Calculated properties

## HfZr3O8 (P1)
r2SCAN results
remark: signs depend on the cell's orientation
piezoelectric tensor component e21: 1.78 C/m²
piezoelectric tensor component e22: 1.43 C/m²
piezoelectric tensor component e23: 1.90 C/m²
piezoelectric tensor component e24: 0.04 C/m²
piezoelectric tensor component e25: 0.03 C/m²
piezoelectric tensor component e26: 0.19 C/m²

## β-GaO(OH) (Pmn21), electrons
r2SCAN + spin-orbit coupling results
Seebeck coefficient at room temperature and a carrier concentration of 1e+18 cm⁻³: -344 uV/K
Seebeck coefficient at room temperature and a carrier concentration of 1e+19 cm⁻³: -160 uV/K
Seebeck coefficient at room temperature and a carrier concentration of 1e+20 cm⁻³: -45 uV/K

## calcium platinum zinc silicide Ca₂Pt₃ZnSi₄ (P-4m2)
r2SCAN results
transition temperature Tc calculated with μ* set to 0.10: 2.3 K
transition temperature Tc calculated with μ* set to 0.16: 0.85 K

## cadmium polonide (F-43m), electrons
r2SCAN + spin-orbit coupling results
remark: The undoped crystal's own electrons and holes change the coefficient by 10 μV/K or more up to 10¹⁸ per cm³ at 300 K, up to 10¹⁹ at 600 K and up to 10¹⁹ at 900 K, and the second set's often at heavier doping and lower temperature too. Those values hang on the gap, and on giving electrons and holes the same relaxation time. r2SCAN can close a real gap. HSE06 gives these bands no gap
Seebeck coefficient at 900 K and a carrier concentration of 1e+18 cm⁻³: -47 uV/K
Seebeck coefficient at 900 K and a carrier concentration of 1e+19 cm⁻³: -76 uV/K
Seebeck coefficient at 900 K and a carrier concentration of 1e+20 cm⁻³: -82 uV/K